- CH3OH* → CH2OH* + H* on Cp-precovered Rh(111) (1.9 Cp/nm²), 1.57 nm² of surface per periodic cell: harmonic transition-state theory on RPBE//rev-vdW-DF2 (remark: any barrier to entering the layer is left out) log₁₀ of the reaction probability per gas-surface collision at 300 °C, without blocking by the layer -11.1
- elementary step N2H4* → NH2NH* + H* on F-covered Ir(211) with 12.8 preadsorbed F atoms per nm², 1.09 nm² of surface per periodic cell: harmonic transition-state theory on optB88-vdW//rev-vdW-DF2 (remark: the same calculation in rev-vdW-DF2 missed its lab check on clean surfaces' barriers; any barrier to entering the layer is left out) log₁₀ of the reaction probability per gas-surface collision at 300 °C, without blocking by the layer 0.0